Sr on La's site in hexagonal La2O3 in P-3m1 (net spin 2 μB at charge +1 and 1 μB at charge 0) was studied in HSE06 (remark: the same atoms are lower as another defect; the host also self-traps holes; such energies were too low in their lab check), where its vertical photoionisation energy for hole release from charge state +1 equals 1.49 eV.
Within rev-vdW-DF2, SiH2I2 adsorbed on I-precovered (5.9 nm⁻²) Si-terminated Mo3Si(110) (lateral cell area: 1.35 nm²) is found to have an intramolecular I–Si bond length of the adsorbed species of 2.46 Å and an intramolecular Si–H bond length of the adsorbed species of 1.49 Å.
α-Ga2O3 (R-3c) with Al on 3.12% of the Ga sites (1.3×10²¹ cm⁻³) (periodic array of neutral dopants, at the undoped r2SCAN lattice, no spin-orbit coupling) was studied in r²SCAN (remark: not checked against measurements), where its Ω_cell × rms electron–dopant matrix element Mkk′ for k and k′ 0.70 Å⁻¹ apart at 1.31 eV from the band edge equals 27 eV Å³.
The point defect Cd_Ta in orthorhombic SrBi2Ta2O9 in Cmc2_1 was studied in HSE06 (remark: the host's gap is unsure), where its transition level (0/3-) above Ev equals 1.30 eV and its transition level (0/3-) below Ec equals 2.46 eV.
Within r²SCAN, the (Li_Mg–Ga_Mg) defect complex in MgO (ground-state structure at each charge state q) (remark: the pair may not be bound; not checked against measurements) is found to have a minimum eigenvalue of the elastic dipole tensor P(q = -2), electron chemical potential at the VBM (positive for a defect that expands the host) of 15.7 eV, a middle of the three eigenvalues of the elastic dipole P, charge state q = -2, Fermi level pinned at the VBM, P > 0 for expansion of 16.6 eV and a largest elastic dipole eigenvalue at charge -2, Fermi energy at the valence-band maximum (positive if the lattice expands) of 17.3 eV.
dissociation of adsorbed AlH2(CH2CHCH2) into AlH(CH2CHCH2)* and H* on Al-terminated Ni2Al3(10-11) was studied in rev-vdW-DF2 (remark: this method puts whole depositions too far uphill), where its energy of reaction with all species adsorbed separately equals -0.23 eV.
the gas-phase oxidative addition Ir(MeCp) + H2S → IrH(MeCp)(SH) was studied in PBE0-D3(BJ)//ωB97X-D3(BJ) (remark: the same calculation in ωB97M-V missed its lab check on activation energies; strong spin-orbit coupling is left out), where its 298 K activation enthalpy for the triplet channel measured from the separated-reactant asymptote equals -150.9 kJ mol⁻¹.
Within RPBE, a Ge dangling bond (backed by three Ge) near the interface of Al2O3 on Ge(001) (0.7 Å into the Ge from interface 1, the upper (001) face of Ge against Al2O3, total charge 0, reaction: among the atoms of Ge• + HCl, a step that breaks Ge-Ge, O-H and O-Al and forms Ge-H and Ge-Cl) (remark: one path at one site in one model; a more direct path may be much lower; not checked against measurements) is found to have a barrier height for the reverse reaction of 0.37 eV.